[r²SCAN] SmPd2Ge (Pnma, no. 62): absorption cross section per unit volume of a small sphere in water from 400 to 700 nm = 16 μm²/μm³, absorption cross section per unit volume of a small sphere in water from 700 to 1350 nm = 4.6 μm²/μm³
[r²SCAN+rVV10] FrRaNbSe4 (P21/m): heat of formation = -1.50 eV per atom
[r²SCAN shifted to the HSE06 gap] TlTaWO6 (Ima2, no. 46): direct absorption edge (α = 1 μm⁻¹) = 4.76 eV, theoretical excess of the optical onset over the energy gap = 0.08 eV, direct absorption edge (α = 10 μm⁻¹) = 4.88 eV, linear absorption coefficient (direct transitions, 589 nm) = 0.00 per μm, ideal PCE at 0.5 μm absorber thickness (direct transitions only) = 0.0 %
[r²SCAN] LaMgB (Cmcm, no. 63): Mg NQCC (absolute value) = 1.74 MHz, Mg NQR frequency ν_NQR (highest line) = 0.499 MHz, V_zz(B) = -1.66 ×10²¹ V/m², B-site field-gradient asymmetry parameter = 0.01, B NQCC (absolute value) = 1.63 MHz, B NQR frequency ν_NQR (highest line) = 0.816 MHz
[r²SCAN] La(SH)3 (P63/m, no. 176): volume = 17.8 A^3/atom
[r²SCAN+rVV10] BaLaPt (P-3m1, no. 164): density of states at the Fermi energy including spin-orbit interaction = 0.90 per eV per atom
[r²SCAN+rVV10] C9H22ClNO6 (P-1, no. 2): ⟨q_Bader⟩(C) = 0.42 e, ⟨q_Bader⟩(H) = 0.23 e, ⟨q_Bader⟩(O) = -1.17 e, ⟨q_Bader⟩(N) = -1.03 e, ⟨q_Bader⟩(Cl) = -0.74 e
[r²SCAN] Cu2InF6 (C2/m, no. 12): minimum copper–fluorine bond distance d_min = 1.97 angstrom, minimum indium–fluorine bond distance d_min = 2.08 angstrom
[r²SCAN+rVV10 shifted to the HSE06 gap] Li2Cd(CO3)2 (R-3): n(0) = 1.68, high-frequency dielectric constant ε_∞ = 2.81, refractive index at 589 nm = 1.69, birefringence Δn at long wavelengths = 0.169, birefringence at 589 nm = 0.179, Abbe's number = 57
[r²SCAN] SrAgF6 (R-3m, no. 166): magnetic moment at the Ag site = 0.47 μB, magnetic moment at the F site = 0.08 μB
[r²SCAN] Nb2Ga (P42/mnm, no. 136): Nb–Nb nearest-neighbor distance = 2.55 angstrom, Ga–Ga nearest-neighbor distance = 2.68 angstrom
[r²SCAN] Ca2HfPt4Si3 (P-4m2, no. 115): width of the hyperbolic frequency range = 0.00 eV, average interband ε₂ between 800 and 2500 nm = 31